DFT results

HSE06 predicts that Mg4S4SeTeZn2 [Cm, No. 8] has a ΔHf of -1.26 eV per atom.
PBE0-1/3 gives F3Li3MoO3 [R3, No. 146] a computed energy gap of 7.16 eV.